DFT results

We ran LAK on WS2O (P6/mmm) (remark: doubtful: it includes the strain energy of another functional's geometry) and found that its energy of mixing from WO3 and WS3 in the P6/mmm structure is -25.54 meV/atom.